Calculated properties

According to r²SCAN ΔSCF on r²SCAN+rVV10 geometries, a surface Zn atom (bonded to 4 O, and to F of the adsorbate; 1.2 Å below the adsorbate-free surface's top heavy atom) beside intact adsorbed BF3 on hydroxylated wurtzite ZnO(0001), with 5.6 bridging OH per nm² (coverage 0.92 per nm²) (remark: its lab check passed, but had no case like this; the slab has an unscreened polarization field; the slab's own field lowers the top's lines by roughly 0.2 eV against the substrate's; its calibration, in a metal, may not carry over; a bond of the surface opens) has a binding energy Eb of the zinc 2p3/2 level with respect to the vacuum level of the surface without adsorbates (calibrated to one measured line) of 1024.56 eV.